First-principles data

ωB97M-V//ωB97X-D3(BJ) run on gaseous SiF2(O2CH), name: difluoro(formato)silicon (remark: not checked against measurements) finished: adiabatic ionization energy = 7.15 eV
rev-vdW-DF2 run on surface reaction HCOOH(ads) + F(ads) → HCOO(ads) + HF(ads) on Ir(111) finished: stretched O-H bond length in the TS geometry (bond breaking) = 1.32 angstrom, TS H···F distance (bond formation) = 1.06 angstrom, TS imaginary mode frequency with a frozen slab (absolute value) = 124 1/cm, Bader charge on the adsorbate in the transition state (net) = -0.57 e, ΔZPE‡ (forward) = -0.05 eV
r2SCAN+rVV10 run on polar orthorhombic (Pca21) ZrO2 with Y on 6.25% of the cation sites and Ta on 6.25% of the cation sites, mechanically free, single SQS configuration Zr28Y2Ta2O64, uniform polarization flip, spacer layers turn polar and polar layers turn into spacers (remark: not checked against measurements) finished: energy of the polarization-reversed state with respect to the starting state, for a fixed dopant arrangement = -1.9 meV per formula unit, Ps = ΔP/2 along the c axis = 53.2 μC cm⁻²
harmonic transition-state theory on RPBE//rev-vdW-DF2 run on reaction cyclo[CH(SiI)CHCHCHCH]* → (Cp)* + SiI* on Sc/Si-terminated ScSi(010) (axes c < a < b) (remark: the program warned about an electronic state; the path may rise further; a lower path, on which other bonds change too, may exist; the barrier may be far too high, as the path may not begin at the reactant's lowest pose; only an estimate, as no saddle converged) finished: log10 of the reverse rate constant in s⁻¹ at 300 °C, per site at unit coverages = -14.2
RPBE run on NiSi (Pnma), Ni vacancy (remark: the same calculation in r2SCAN missed its lab check on diffusion in compounds) finished: effective defect formation energy in the stoichiometric compound at 300 °C = 1.22 eV
rev-vdW-DF2 run on the reaction Ti(NH3)* → Ti* + NH3* on N/Ti-terminated TiN(100) (remark: this method puts whole depositions too far uphill) finished: reaction energy with each species adsorbed separately = 0.24 eV
transition-state theory on PBEsol with r2SCAN+rVV10's prefactor run on isolated Co(ads) on biaxially strained Ru(0001) (ε = −3%, compressive) (remark: not checked against measurements) finished: surface-diffusion hop rate per path, lowest-barrier direction, 25 °C = 1e+08 s⁻¹, surface-diffusion hop rate per path, lowest-barrier direction, 100 °C = 7.8e+08 s⁻¹, surface-diffusion hop rate per path, lowest-barrier direction, 250 °C = 7.8e+09 s⁻¹, surface-diffusion hop rate per path, lowest-barrier direction, 400 °C = 2.8e+10 s⁻¹
rev-vdW-DF2 run on N,N'-dimethyl-2,4-pentanediimine (enamine) adsorbed on bare Cu(111), coverage 1.14 × 10¹⁴ cm⁻², molecular state finished: d_min(N_ads-Cu_surf) = 2.20 angstrom